Computed values

AsTe (Fm-3m) by r2SCAN+D3(BJ) => mean density of states in a window of roughly ±0.2 eV centred on E_F 0.482 states/eV per atom, ⟨v_F⟩ 15.67 10⁵ m/s
MoSe8W3 (Pmm2, No. 25) by HSEsol => calculated smallest direct gap 1.525 eV
AsIn3Sb2 (I-4m2, No. 119) by DFT (PBEsol) => mean atomic volume 32.1 Å³/atom
WMoN2 (P3m1), P3m1 order with 6% unlike pairs by DFT (LDA) => mean atomic volume 9.8 Å³/atom
Bi2FeO6Sc (R3, No. 146) by DFT (PBEsol) => harmonic average of the effective mass of holes over crystal directions 3.009 m_e, maximum local spin moment 3.938 Bohr magnetons
Mn2SeTe (P-4m2) by LAK (remark: not the ground state) => total magnetic moment per atom 2.50 μB per atom
MgSSe3Zn3 (Pm, No. 6), +2% biaxial strain parallel to (001), zero out-of-plane strain by DFT (r2SCAN) => electron effective mass 0.15 m_e
Ti2Se3Te (P-3m1) by DFT (PBE) (remark: doubtful: it includes the strain energy of another functional's geometry) => ΔH_f -1.01 eV/atom
layered LiNbO2, under biaxial strain of +1% in the (11-20) plane by GW (G0W0 from PBE) => calculated band gap 2.34 eV
BaCuGdSe3 (Cmcm, No. 63) by PBE+U => ΔH_f -1.82 eV/atom
CGe3Si (R3m, No. 160), under uniaxial strain of -3% in the [0001] direction, other dimensions fixed by GFN1-xTB (tight binding) => ΔE vs. the undeformed cell 10.28 meV per atom, uniaxial stress (tension positive) -5.817 GPa
W2IrAg (Pmm2) by DFT (PBE) => ρ 17.68 g cm⁻³, mean nearest-neighbour distance 2.781 Å, unit cell dimension a 2.785 Å, unit-cell parameter b 4.535 Å, lattice parameter c 4.967 Å, average distance from the Ag site to its 12 nearest neighbors 2.813 Å